First-principles data

DFT (r2SCAN) predicts that Mo3Ir2 (space group P4/mmm) has a density of 14.79 g cm⁻³, a mean nearest-neighbor separation of 2.726 Å, an a-axis length of 2.736 Å, a unit-cell parameter c of 20.17 Å and an average distance from the Mo site to its first coordination shell of 2.825 Å.